Simulation summary

Boltzmann equation in r²SCAN+rVV10 run on K3Ba2Bi3 [I-42m], temperature: 300 finished: r2SCAN BTE lattice thermal conductivity at 300 K, averaged over x, y and z = 0.37 W/(m·K)
r²SCAN+rVV10 run on K4BeP2 [R-3m] finished: lattice thermal conductivity along the least conductive direction at 300 K (BTE, r2SCAN) = 1.52 W/(m·K), mean phonon Γ/ω at 300 K (r2SCAN BTE) = 4.0 %, max-to-min anisotropy ratio of the phonon thermal conductivity at 300 K from r²SCAN BTE calculations = 1.14, thermal-conductivity-weighted median phonon mean free path at 300 K from r2SCAN BTE calculations = 14.1 nm, isotope-pure κph at T = 300 K, averaged over directions (BTE, r2SCAN) = 1.66 W/(m·K), r2SCAN-BTE phonon thermal conductivity at 300 K, maximised over all directions = 1.72 W/(m·K)
r²SCAN+rVV10 run on Cs2TeO3 [P321, no. 150] finished: lowest optical phonon frequency = 48 cm^-1, highest Γ-point phonon frequency including LO–TO splitting = 768 cm^-1, total width of the hyperbolic bands = 124 cm^-1
r2SCAN run on Pd3Ba4Si5 [R3, no. 146] finished: magnetic moment = 0.00 μB per atom